First-principles data

| Compound | Case | Functional | Remark | Result |
|---|---|---|---|---|
| amorphous SiO₂ with 4.1 OH/nm² | tetrakis(dimethylamido)hafnium adsorbed on a full inhibitor layer of butanoic acid (bound by nPrCOOH + OH* → C4H7O2* + H2O; 3.4 per nm²), at a gas pressure of 10 Pa, in a 1.45 nm² simulation cell | transition-state theory on ωB97M-V//r2SCAN+rVV10 | not checked against measurements; one patch of a glass that a learned potential made; the slab has a lower form; with estimated vibrations | log10 of the equilibrium fractional coverage of the molecular (non-dissociated) precursor state at 250 °C, ignoring its reactions -6.7 |
| clean (111) facet of Cu | tetrakis(dimethylamido)hafnium adsorbed on a full inhibitor layer of 3-hexyne (bound by hexyne → C6H9* + ½ H2; 2.7 per nm²), at a gas pressure of 10 Pa, in a 1.48 nm² simulation cell | transition-state theory on r2SCAN+rVV10 | not checked against measurements; with estimated vibrations | log10 of the equilibrium fractional coverage of the molecular (non-dissociated) precursor state at 250 °C, ignoring its reactions -9.5 |
| amorphous Al₂O₃ with 7.2 OH/nm² | MoO2Cl2 adsorbed on a full inhibitor layer of methanethiol (bound by MeSH + OH* → CH3S* + H2O; 4.5 per nm²), less one molecule per cell,, at a gas pressure of 10 Pa, in a 1.11 nm² simulation cell | transition-state theory on HSE06-D3(BJ)//r2SCAN+rVV10 | not checked against measurements; one patch of a glass that a learned potential made; the slab has a lower form; with estimated vibrations | log10 of the equilibrium fractional coverage of the molecular (non-dissociated) precursor state at 400 °C, ignoring its reactions -2.7 |
| clean (0001) facet of Ru | HfCl4 adsorbed on a full inhibitor layer of diethyl sulfide (bound by Et2S → C2H5S* + C2H5*; 2.5 per nm²), less one molecule per cell,, at a gas pressure of 10 Pa, in a 1.57 nm² simulation cell | transition-state theory on r2SCAN+rVV10 | not checked against measurements; with estimated vibrations | log10 of the equilibrium fractional coverage of the molecular (non-dissociated) precursor state at 250 °C, ignoring its reactions 0.0 |
| clean (110) facet of W | ZrCl4 adsorbed on a full inhibitor layer of (dimethylamino)trimethylsilane (bound by SiMe3(NMe2) → SiC5H14N* + ½ H2; 2.0 per nm²), less one molecule per cell,, at a gas pressure of 10 Pa, in a 1.48 nm² simulation cell | transition-state theory on rev-vdW-DF2//r2SCAN+rVV10 | not checked against measurements; with estimated vibrations | log10 of the equilibrium fractional coverage of the molecular (non-dissociated) precursor state at 250 °C, ignoring its reactions 0.0 |
| amorphous Si3N4 with 4.3 NH2 and 4.3 NH per nm² | HfCl4 adsorbed on a full inhibitor layer of CF3COOH (bound by CF3COOH + NH2* → C2O2F3* + NH3; 3.4 per nm²), 1.16 nm² cell, gas at 10 Pa | transition-state theory on ωB97M-V//r2SCAN+rVV10 | not checked against measurements; one patch of a glass that a learned potential made; the slab has a lower form; with estimated vibrations | log10 of the equilibrium fractional coverage of the molecular (non-dissociated) precursor state at 250 °C, ignoring its reactions -2.8 |
| amorphous HfO2 with 6.7 OH per nm² | pivalic acid adsorbed, 1.19 nm² cell, gas at 10 Pa | transition-state theory on rev-vdW-DF2//r2SCAN+rVV10 | not checked against measurements; one patch of a glass that a learned potential made | log10 of the equilibrium fractional coverage of the molecular (non-dissociated) precursor state at 250 °C, ignoring its reactions -1.5 |
| clean (111) facet of Ir | MoO2Cl2 adsorbed, at a gas pressure of 10 Pa, in a 1.02 nm² simulation cell | transition-state theory on rev-vdW-DF2//r2SCAN+rVV10 | this method missed its lab check on desorption; the adsorbed molecule has a nearly broken bond | log10 of the equilibrium fractional coverage of the molecular (non-dissociated) precursor state at 250 °C, ignoring its reactions 0.0 |
| Cu2O(100) with 5.6 bridging OH per nm² (a model of copper's native oxide) | tricarbonyl(trimethylenemethane)ruthenium adsorbed on a full inhibitor layer of 3-hexyne (bound by hexyne + H* → C6H11*; 2.8 per nm²), 1.43 nm² cell, gas at 10 Pa | transition-state theory on r2SCAN+rVV10 | not checked against measurements; with estimated vibrations | log10 of the equilibrium fractional coverage of the molecular (non-dissociated) precursor state at 250 °C, ignoring its reactions -9.4 |
| pristine TiN(100) | tricarbonyl(2,3-dimethylbutadiene)ruthenium adsorbed, at a gas pressure of 10 Pa, in a 1.16 nm² simulation cell | transition-state theory on rev-vdW-DF2//r2SCAN+rVV10 | not checked against measurements | log10 of the equilibrium fractional coverage of the molecular (non-dissociated) precursor state at 250 °C, ignoring its reactions -4.6 |
| model native oxide of W: a-WO₃, 4.1 OH nm⁻² | acetic acid adsorbed, at a gas pressure of 10 Pa, in a 1.46 nm² simulation cell | transition-state theory on rev-vdW-DF2//r2SCAN+rVV10 | not checked against measurements; one patch of a glass that a learned potential made | log10 of the equilibrium fractional coverage of the molecular (non-dissociated) precursor state at 250 °C, ignoring its reactions -4.1 |
| O-Ru(CO)₃(tmm·H)* on amorphous TiO₂ (4.1 OH nm⁻²) formed by chemisorption of Ru(tmm)(CO)₃ at a surface O-H site | H2 adsorbed, at a gas pressure of 10 Pa, in a 1.46 nm² simulation cell | transition-state theory on rev-vdW-DF2//r2SCAN+rVV10 | not checked against measurements; one patch of a glass that a learned potential made | log10 of the equilibrium fractional coverage of the molecular (non-dissociated) precursor state at 250 °C, ignoring its reactions -9.1 |
| disordered RuO2 layer on Ru(0001), with 3.8 OH per nm² (a model of ruthenium's native oxide) | tricarbonyl(trimethylenemethane)ruthenium adsorbed on a full inhibitor layer of (dimethylamino)trimethylsilane (bound by SiMe3(NMe2) + H* → SiC3H9* + C2H7N; 2.5 per nm²), less one molecule per cell,, 1.57 nm² cell, gas at 10 Pa | transition-state theory on r2SCAN+rVV10 | not checked against measurements; one patch of a glass that a learned potential made; with estimated vibrations | log10 of the equilibrium fractional coverage of the molecular (non-dissociated) precursor state at 250 °C, ignoring its reactions -7.3 |
| clean (110) facet of Mo | MoOCl4 adsorbed on a full inhibitor layer of (dimethylamino)trimethylsilane (bound by SiMe3(NMe2) → SiC5H14N* + ½ H2; 2.0 per nm²), less one molecule per cell,, at a gas pressure of 10 Pa, in a 1.54 nm² simulation cell | transition-state theory on rev-vdW-DF2//r2SCAN+rVV10 | not checked against measurements; with estimated vibrations | log10 of the equilibrium fractional coverage of the molecular (non-dissociated) precursor state at 400 °C, ignoring its reactions 0.0 |